Calculated properties

compound	case	functional	remark	largest free energy barrier at 25 °C measured from the reactants or any preceding minimum [kJ/mol]
oxidation of the Ge–H bond in the SiGe cluster model GeH(SiH₃)F–H by H₂O₂ in aqueous solution	3 additional explicit water molecules, 1 M etchant, single-step oxidation, alternative to the lowest pathway found	ωB97M-V/C-PCM//B3LYP-D4	this method missed its lab check; probably too high, as this functional overestimates saddles with a long O-O bond; ωB97M-V's barriers for Ge and SiGe are far above those from measured etch rates	170.1
breaking of the Si-C bond in a cluster model of SiC or SiCO, SiF₃-CH(SiH₃)₂, by H2O in the aqueous phase	+3 explicit H2O, pure H2O, associative, not the lowest path found	PBE0-D3(BJ)/SMD//B3LYP-D4	this method missed its lab check	149.0